crystal & system & functional & remark & result \\
\hline
oxygen vacancy in amorphous In–Ga–O (In:Ga = 3:1) & mean over O sites bonded to 3 In & r²SCAN & a learned potential made the glass; not checked against measurements & relative site energy versus the average O site (q = +2) -0.13 eV \\
interstitial H in amorphous In-Ga-Zn-O with an In:Ga:Zn atomic ratio of 3:2:1 & mean over O sites bonded to 2 Ga + 1 Zn & r²SCAN & a learned potential made the glass; not checked against measurements & relative site energy versus the average O site (q = +1) 0.11 eV \\
oxygen vacancy in 3:1:1 amorphous In-Ga-Zn oxide (In:Ga:Zn cation ratio) & mean over O sites bonded to 3 In & r²SCAN & a learned potential made the glass; not checked against measurements & relative site energy versus the average O site (q = +2) -0.11 eV \\
an O vacancy in amorphous Ga-Zn oxide (Ga:Zn = 1:2) & mean over O sites bonded to 3 Zn & r²SCAN & a learned potential made the glass; not checked against measurements & relative site energy versus the average O site (q = +2) -0.38 eV \\
an O vacancy in amorphous In-Ga-Zn oxide (In:Ga:Zn = 4:2:3) & mean over O sites bonded to 1 In + 3 Zn & r²SCAN & a learned potential made the glass; not checked against measurements & relative site energy versus the average O site (q = +2) -0.04 eV \\
interstitial H in amorphous In-Ga-Zn-O with an In:Ga:Zn atomic ratio of 2:1:1 & mean over O sites bonded to 1 Ga + 2 Zn & r²SCAN & a learned potential made the glass; not checked against measurements & relative site energy versus the average O site (q = +1) -0.27 eV \\
hydrogen interstitial in low-density a-InGaZnO4 with a density of 5.53 g cm⁻³ & mean over O sites bonded to 1 Ga + 2 Zn & r²SCAN & a learned potential made the glass; not checked against measurements & relative site energy versus the average O site (q = +1) -0.23 eV \\
interstitial H in amorphous In-Ga-Zn-O with an In:Ga:Zn atomic ratio of 1:2:1 & mean over O sites bonded to 1 In + 1 Ga + 2 Zn & r²SCAN & a learned potential made the glass; not checked against measurements & relative site energy versus the average O site (q = +1) -0.05 eV \\
hydrogen interstitial (H_i) in amorphous In-Zn oxide with In:Zn = 1:2 & mean over O sites bonded to 3 In + 2 Zn & r²SCAN & a learned potential made the glass; not checked against measurements & relative site energy versus the average O site (q = +1) 0.22 eV \\
oxygen vacancy in 1:3:6 amorphous In-Ga-Zn oxide (In:Ga:Zn cation ratio) & mean over O sites bonded to 1 In + 2 Zn & r²SCAN & a learned potential made the glass; not checked against measurements & relative site energy versus the average O site (q = +2) -0.32 eV \\
oxygen vacancy in 5:1:3 amorphous In-Ga-Zn oxide (In:Ga:Zn cation ratio) & mean over O sites bonded to 2 In + 2 Zn & r²SCAN & a learned potential made the glass; not checked against measurements & relative site energy versus the average O site (q = +2) -0.01 eV \\
hydrogen interstitial (H_i) in amorphous Ga-Zn oxide with Ga:Zn = 1:1 & mean over O sites bonded to 2 Ga + 1 Zn & r²SCAN & a learned potential made the glass; not checked against measurements & relative site energy versus the average O site (q = +1) 0.01 eV \\